Relaxed structures from a DFT study of the aqueous cleavage of the Si-N bond of Si(OSiH3)2(NH2)-NHSiH3 (a cluster model of silicon oxynitride) by HF with HCl; 3 further explicit waters, its parts already together

They can include metastable forms and fragments. Learned potentials proposed many of the starting structures.

The reactants' complex (1 Cl, 1 F, 20 H, 2 N, 5 O and 4 Si atoms, singlet), relaxed in B3LYP-D4 in a continuum of water:
33
pbc="F F F"
N 0.185 0.281 -1.498
Si 1.063 -0.98 -0.53
O 0.289 -0.933 0.873
Si -0.301 -1.559 2.283
O 2.578 -0.453 -0.473
Si 3.8 0.386 0.264
N 0.962 -2.481 -1.295
Si -0.292 -3.691 -1.259
F -2.497 -0.25 -1.089
Cl 0.983 2.928 0.053
O -0.967 1.719 2.201
O -1.891 3.721 -0.966
O -2.898 1.587 0.339
H 0.483 0.318 -2.48
H -0.846 0.112 -1.483
H -0.012 -3.013 2.309
H -1.762 -1.34 2.331
H 0.372 -0.899 3.421
H 4.16 1.549 -0.574
H 4.959 -0.53 0.373
H 3.372 0.816 1.613
H 1.749 -2.695 -1.914
H 0.235 -4.984 -0.76
H -0.859 -3.908 -2.612
H -1.35 -3.196 -0.349
H -2.694 0.583 -0.417
H 0.356 1.229 -1.084
H -0.278 2.118 1.619
H -1.162 2.403 2.86
H -0.949 3.554 -0.723
H -1.917 3.65 -1.933
H -2.63 2.391 -0.188
H -2.24 1.571 1.09

The products' complex (1 Cl, 1 F, 20 H, 2 N, 5 O and 4 Si atoms, singlet), relaxed in B3LYP-D4 in a continuum of water:
33
pbc="F F F"
N -2.182 2.06 -0.132
Si -1.105 0.558 -0.751
O -1.732 0.794 -2.262
Si -1.59 0.06 -3.732
O -1.943 -0.398 0.31
Si -2.243 -2.004 0.503
N 2.046 -1.966 0.002
Si 1.814 -1.907 1.819
F -0.14 -0.781 -1.289
Cl 3.26 0.795 -0.727
O 0.219 1.419 -0.244
O 3.191 1.681 2.363
O 0.44 2.307 2.357
H -3.18 1.893 -0.286
H 2.532 -2.813 -0.322
H -0.197 0.135 -4.234
H -2.483 0.787 -4.665
H -2.013 -1.36 -3.66
H -2.815 -2.581 -0.738
H -3.214 -2.144 1.613
H -1.005 -2.743 0.85
H 0.325 2.037 1.416
H 3.16 -1.673 2.371
H 0.884 -0.792 2.055
H 1.262 -3.216 2.208
H 2.606 -1.129 -0.317
H -2.063 2.239 0.87
H -1.947 2.931 -0.618
H 1.126 1.1 -0.461
H 2.243 1.926 2.44
H 3.282 1.409 1.426
H 0.305 3.266 2.358
H 1.155 -1.889 -0.522

An intermediate (1 Cl, 1 F, 20 H, 2 N, 5 O and 4 Si atoms, singlet), relaxed in B3LYP-D4 in a continuum of water:
33
pbc="F F F"
N -2.291 -0.503 -1.115
Si -0.712 0.162 -0.196
O -0.821 1.677 -0.975
Si -1.572 3.097 -0.689
O 0.329 -0.523 -1.36
Si 0.605 -0.422 -2.966
N 0.803 0.739 0.892
Si 2.405 0.968 0.094
F -1.726 0.642 1.085
Cl 2.186 -1.187 3.24
O -0.679 -1.493 0.659
O -0.902 -1.658 3.266
O 1.546 -2.871 0.678
H -3.127 -0.429 -0.529
H 0.525 1.616 1.348
H -3.051 2.942 -0.645
H -1.23 4.03 -1.792
H -1.127 3.702 0.595
H 1.261 0.854 -3.344
H 1.497 -1.543 -3.35
H -0.665 -0.536 -3.731
H 0.155 -2.048 0.538
H 2.968 -0.352 -0.236
H 3.266 1.665 1.075
H 2.218 1.814 -1.097
H 0.969 0.092 1.686
H -2.49 0.018 -1.974
H -2.204 -1.489 -1.378
H -0.888 -1.513 1.646
H -1.356 -0.919 3.701
H 0.061 -1.499 3.428
H 1.895 -2.414 1.481
H 2.152 -2.617 -0.036

An intermediate (1 Cl, 1 F, 20 H, 2 N, 5 O and 4 Si atoms, singlet), relaxed in B3LYP-D4 in a continuum of water:
33
pbc="F F F"
N 0.757 1.496 -0.617
Si 0.933 -0.058 0.559
O 2.537 0.351 0.723
Si 3.799 -0.214 1.617
O 0.593 -1.05 -0.771
Si 0.997 -2.657 -0.979
N -0.321 0.533 1.571
Si -0.903 -0.196 3.029
F 1.132 -1.445 1.576
Cl -2.318 2.814 -0.246
O -1.524 -0.499 -2.269
O -1.538 1.9 -3.148
O -3.322 -0.108 -0.52
H -0.216 1.793 -0.784
H 1.231 2.305 -0.204
H 4.163 -1.598 1.229
H 4.951 0.68 1.35
H 3.487 -0.178 3.067
H 2.423 -2.878 -0.654
H 0.76 -2.943 -2.413
H 0.137 -3.541 -0.16
H -0.843 1.359 1.27
H 0.148 -0.33 4.069
H -1.964 0.701 3.558
H -1.507 -1.538 2.821
H -2.229 2.046 -3.813
H 1.195 1.336 -1.528
H -2.273 -0.428 -1.552
H -1.481 0.44 -2.698
H -1.862 2.346 -2.326
H -0.673 -0.654 -1.758
H -3.179 -0.613 0.296
H -3.087 0.829 -0.297

An intermediate (1 Cl, 1 F, 20 H, 2 N, 5 O and 4 Si atoms, singlet), relaxed in B3LYP-D4 in a continuum of water:
33
pbc="F F F"
N 1.143 0.843 -0.941
Si 0.884 -0.658 0.233
O 2.343 -0.342 0.916
Si 3.312 -1.029 2.069
O 0.663 -1.6 -1.096
Si 0.185 -3.156 -1.391
N -0.583 0.2 0.944
Si -1.177 -0.265 2.597
F 0.571 -1.967 1.299
Cl 0.258 3.243 1.143
O -1.228 1.364 -2.603
O -1.484 3.783 -1.4
O -2.652 -0.168 -0.876
H 0.374 0.963 -1.624
H 1.227 1.736 -0.43
H 4.564 -0.238 2.1
H 2.66 -0.978 3.398
H 3.621 -2.434 1.715
H -1.17 -3.391 -0.839
H 1.141 -4.123 -0.803
H 0.156 -3.321 -2.862
H -0.421 1.238 0.957
H -0.022 -0.29 3.512
H -2.118 0.812 2.972
H -1.877 -1.556 2.498
H -2.389 3.962 -1.102
H 2.004 0.722 -1.482
H -2.718 -1.092 -1.16
H -1.369 2.279 -2.245
H -0.964 3.66 -0.569
H -1.327 1.43 -3.564
H -2.223 0.311 -1.628
H -1.386 0.061 0.264

An intermediate (1 Cl, 1 F, 20 H, 2 N, 5 O and 4 Si atoms, singlet), relaxed in B3LYP-D4 in a continuum of water:
33
pbc="F F F"
N 1.753 0.834 1.159
Si 0.712 0.33 -0.4
O -0.747 0.781 0.388
Si -1.525 2.163 0.74
O 2.146 -0.217 -1.205
Si 3.306 0.515 -2.085
N -0.343 -0.103 -2.018
Si -1.205 -1.686 -2.048
F 0.921 1.916 -1.032
Cl 0.281 0.365 4.097
O 0.475 -1.305 0.236
O -3.314 -1.249 1.854
O -0.779 -1.743 2.297
H 2.608 0.278 1.238
H 0.279 -0.04 -2.833
H -2.058 2.827 -0.482
H -2.679 1.838 1.62
H -0.655 3.139 1.45
H 2.772 1.081 -3.354
H 3.975 1.61 -1.333
H 4.333 -0.502 -2.432
H -0.23 -1.566 1.374
H -0.204 -2.767 -2.082
H -2.118 -1.761 -0.895
H -1.994 -1.705 -3.304
H -1.02 0.657 -2.154
H 1.239 0.718 2.051
H 2.048 1.814 1.115
H 1.221 -1.902 0.08
H -3.509 -1.429 0.919
H -1.757 -1.55 2.122
H -3.479 -0.297 1.958
H -0.454 -1.044 2.958
